Calculated properties

According to PBEsol ΔSCF on r²SCAN+rVV10 geometries, a Hf atom (in HfI3; bonded to 3 I, and to 3 O of the surface) of reacted HfI4 (split into HfI3 (on Al and O) and I (on Al)) on bare (0001) surface of α-Al<sub>2</sub>O<sub>3</sub> (areal coverage of 0.73 per square nanometer) (remark: its lab check passed, but had no case like this; its calibration, in a metal, may not carry over; other products may be lower; less sure, as electrons probably drifted into a level that the hole pulls down; less sure for a transition metal in a compound) has a Hf 4f7/2 core ionization energy (relative to the vacuum level of the surface with no adsorbate, calibrated using one experimental peak) of 22.38 eV. According to r²SCAN on HSE06 geometries, Mg on Zr's site in monoclinic ZrO2 [P21/c] (charge -1, spin 1/2, about C1 symmetry, nucleus: O with 2 Zr at 1.99 to 2.02 Å and 1 Mg at 2.14 Å, 2.76 Å from the atom with the most spin) (remark: this charge is never the stable one) has a ¹⁷O NQCC of 1.21 MHz and a net spin within the atom's Voronoi cell of 0.037 electrons. At the r²SCAN + T-matrix level, Ga on In's site in zinc-blende InP [F-43m] (neutral) (remark: not checked against measurements) shows a phonon frequency at the scattering resonance of 2.9 THz. According to r²SCAN on r²SCAN+rVV10 geometries, a surface In atom (bonded to 5 O, and to O of the adsorbate; 1.2 Å below the adsorbate-free surface's top heavy atom) beside the adsorbed product of the step O-ZrCl3* + H2O → O-ZrCl2(OH)* + HCl (earlier: ZrCl4 binds at O-H and loses Cl as HCl) on amorphous InGaZnO4 with 6.9 OH per nm² (coverage 0.86 per nm²) (remark: one small patch, and a learned potential made the glass; the surface is metastable, as it has a lower form; the product may have lower forms) has a net Bader charge of the indium atom in the ground state of 1.98 e and an atoms-in-molecules (AIM) charge on In with the core vacancy present and its charge counted of 2.44 e.